ordered Ga₀.₇₅Al₀.₂₅As₀.₅Sb₀.₅ (space group R3m, rhombohedral), -1% uniaxial strain parallel to [11̄00] / DFT-r2SCAN / computed band gap: 0.00 eV
LaRhF6 (space group R-3) / DFT-HSE06 / computed band gap: 4.52 eV
ordered Mg₀.₈₇₅Zn₀.₁₂₅O (space group Pmmm, orthorhombic) / MVS / computed band gap: 5.05 eV
K₃Sc₃Se₂STe₃ (space group Cm, monoclinic), -0.8% uniaxial strain parallel to [100] / HISS / computed band gap: 1.91 eV
W₃Ti (space group Fm3̄m, cubic) / HISS / computed band gap: 0.00 eV
AlBAs₂ (space group P4̄m2, tetragonal), uniaxial [001] strain of +1.6%, laterally clamped / DFT-HSE06 / computed band gap: 1.32 eV
GdCo₃B₂ (space group P6/mmm, hexagonal) / WC / computed band gap: 0.00 eV
ordered Ba₂ZnSb₁.₅P₀.₅ (space group Cm, monoclinic) / EV93 / computed band gap: 0.78 eV